DFT results

- GaAlP₂ (space group P3m1, no. 156): r2SCAN meta-GGA lattice constant a 3.854 Å, lattice constant c 25.39 Å
- LaYRh₄Si₄ (space group Cmmm, no. 65), Ga-on-Si substitution (GaSi) (site 1 of 2), 1 out of 12: r2SCAN meta-GGA lattice constant a 5.786 Å, lattice constant b 5.788 Å, lattice constant c 10.20 Å, mean distance from the doped site to its 5 nearest neighbours 2.477 Å, change in volume per atom 0.714 %
- Ga4BAs4Sb (space group R3m): r2SCAN meta-GGA lattice constant a 3.964 Å, lattice constant c 48.79 Å
- La₃Pt₄Ge₂ (space group C2/m, no. 12): r2SCAN meta-GGA lattice constant a 11.31 Å, lattice constant b 4.337 Å, lattice constant c 8.703 Å, density 10.82 g/cm³, mean distance to the nearest neighbour 2.697 Å, β of the conventional cell 105.2 °